When an O atom (neighbours Ga at 1.91 Å (which has 5 O), In at 2.16 Å (4 O), In at 2.20 Å (5 O); 4.4 Å from the defect) at an O vacancy holding one H (charge 0; as H on metal; the missing O was bonded to 1 In, 1 Ga and 1 Zn; nearest metals Ga at 1.8 Å, Zn at 2.1 Å, In at 2.5 Å, Zn at 2.7 Å and Zn at 3.2 Å) in a-InGaZnO4 is calculated with DFT (r2SCAN) (remark: a learned potential made the glass; it may ionize in a larger cell; this form is never the stable one in HSE06), the s-like net spin within the atom's PAW radius is 0.006 electrons and the p-orbital spin population in the atom's PAW sphere is 0.067 electrons.